Simulation summary

compound & space group & system & method & remark & result \\
\hline
WGeSi & I4mm & - & PBEsol & - & DOS near E$_F$ (about ±0.2 eV) 0.161 states/eV per atom; mean Fermi velocity ⟨v$_F$⟩ 4.921 10⁵ m/s \\
pyrite-type magnesium fluoride & - & (001)-oriented surface, 7.5 Å slab & PBE & - & valence band maximum below the vacuum level 8.14 eV \\
InSc$_2$N$_3$ & P3m1 & - & HSE06 & - & calculated bandgap 2.89 eV \\
CaMg & Cmmm & (100) surface, 5.9 Å film & PBE & - & surface energy σ 0.62 J/m2 \\
α-chromium & - & (111)-oriented surface, 5.7 Å slab & r2SCAN & doubtful & mean nearest-neighbour (NN) spacing 2.326 angstrom; slab thickness between the outermost nuclei 4.512 angstrom; minimum interatomic distance 2.256 angstrom \\
sodium cuprate(III) & C2/m & substitutional F on the O site, 25% F doping & PBE & doubtful & lattice parameter along the a axis 6.556 angstrom; volume change per atom 2.519 % \\
face-centered cubic iridium & - & (110)-oriented surface, 8.2 Å slab & PBE & - & mean nearest-neighbour (NN) spacing 2.626 angstrom; slab thickness between the outermost nuclei 6.559 angstrom; minimum interatomic distance 2.610 angstrom \\
iron selenide & P6$_3$/mmc & (11$\bar{2}$0)-oriented surface, 3.7 Å slab & PBEsol & - & surface energy σ 0.40 J/m2 \\